Calculated properties

SnSi5GeC5 (space group Cm) by DFT-PBE => excess enthalpy over a mechanical mixture of Cm SnSi5Ge6 and Cm SnSi5C6 246.3 meV/atom